{"formula": "Ba2SiGe3", "sg": "C2221", "xc": "PBEsol", "density [g/cm³]": 5.389, "mean distance to the nearest neighbour [Å]": 2.738, "lattice constant a [Å]": 6.650, "lattice constant b [Å]": 14.51, "lattice constant c [Å]": 6.651, "mean distance from Ge to its 3 nearest neighbours [Å]": 2.592}
{"formula": "Lu2AlGaB8", "sg": "Amm2", "xc": "r2SCAN", "density [g/cm³]": 7.420, "mean distance to the nearest neighbour [Å]": 1.961, "lattice constant a [Å]": 3.557, "lattice constant b [Å]": 9.245, "lattice constant c [Å]": 7.257, "mean distance from Al to its 11 nearest neighbours [Å]": 2.365}